[r2SCAN+rVV10] (101) face of alpha-cristobalite SiO₂ carrying 4.9 hydroxyls per square nanometre as single silanols, C atom (in C9H17HfN2O3; bonded to H, 2 C and Hf) of the adsorbed product of the step O-Hf(C5H5)(NMe2)2* + O3 → O-Hf(NMe2)2(C5H5O3)* (earlier: HfCp(NMe2)3 binds at O-H and loses NMe2 as HNMe2), adsorbate coverage of 0.61 per nm² (remark: the product may have lower forms): C-H bond distance = 1.10 Å, length of the shortest carbon–carbon bond = 1.48 Å, longest C–C bond length = 1.54 Å, C-Hf bond distance = 2.27 Å, z − z(top heavy atom of the adsorbate-free surface) = 2.5 Å